DFT results

| Compound | Symmetry | System | Method | Remark | Result |
|---|---|---|---|---|---|
| Li4SnSiAs4 | Amm2 | - | PBEsol | - | average DOS within approximately ±0.2 eV of the Fermi level 0.260 states/eV per atom |
| HfTiNbN3 | P3m1 | -2.4% biaxial strain in the (0001) plane | r2SCAN | - | average DOS within approximately ±0.2 eV of the Fermi level 0.383 states/eV per atom |
| InFeNAs | P3m1 | - | PBEsol | - | average DOS within approximately ±0.2 eV of the Fermi level 0.484 states/eV per atom |
| NaSn2As2 | R-3m | +1% biaxial strain in the (0001) plane | BLYP | - | average DOS within approximately ±0.2 eV of the Fermi level 0.384 states/eV per atom; ΔE vs. the undeformed cell 1.329 meV per atom; average in-plane stress (tensile positive) 0.716 GPa |
| PtNiCuAl3 | P3m1 | on the lattice of CoNiCuAl3 | PBE | - | average DOS within approximately ±0.2 eV of the Fermi level 0.228 states/eV per atom |
| WSiC2 | P3m1 | +1.5% shear strain between [11-20] and [1-100] | PW91 | - | average DOS within approximately ±0.2 eV of the Fermi level 0.385 states/eV per atom |
| ordered FeSe0.25Te0.75 | P4mm | -1.5% uniaxial strain along [100] | PBE+D3(BJ) | - | average DOS within approximately ±0.2 eV of the Fermi level 0.661 states/eV per atom; spin polarisation near the Fermi level 19.38 %; maximum local spin moment 2.027 μ_B; ΔE vs. the undeformed cell 0.803 meV per atom; uniaxial stress (tension positive) -0.869 GPa |
| CoAgAl | I4mm | +1.6% uniaxial strain along [001], other dimensions held | PBE | doubtful | average DOS within approximately ±0.2 eV of the Fermi level 0.502 states/eV per atom |
| ZrWC2 | R-3m | - | SCAN | - | average DOS within approximately ±0.2 eV of the Fermi level 0.265 states/eV per atom; ⟨vF⟩ 6.250 10⁵ m/s |
| MoPtNi | Imm2 | - | r2SCAN | - | average DOS within approximately ±0.2 eV of the Fermi level 0.629 states/eV per atom; ⟨vF⟩ 4.412 10⁵ m/s |
| TiFe2C | Fm-3m | - | PBE | doubtful | average DOS within approximately ±0.2 eV of the Fermi level 0.088 states/eV per atom |
| PdAu | R-3m | - | PW91 | - | average DOS within approximately ±0.2 eV of the Fermi level 0.621 states/eV per atom; ⟨vF⟩ 5.300 10⁵ m/s |
| δ2-molybdenum mononitride | - | - | SCAN | - | average DOS within approximately ±0.2 eV of the Fermi level 0.442 states/eV per atom; ⟨vF⟩ 7.447 10⁵ m/s |
| C15 MgZn2 | Fd-3m | started as Fd-3m | PBEsol | - | average DOS within approximately ±0.2 eV of the Fermi level 0.227 states/eV per atom |
| ZrHg3 | Pm-3m | - | PW91 | - | average DOS within approximately ±0.2 eV of the Fermi level 0.900 states/eV per atom |
| CoAgCu2Al6 | P3m1 | +0.8% uniaxial strain along [0001] | PBEsol | - | average DOS within approximately ±0.2 eV of the Fermi level 0.209 states/eV per atom; uniaxial stress (tension positive) 1.900 GPa |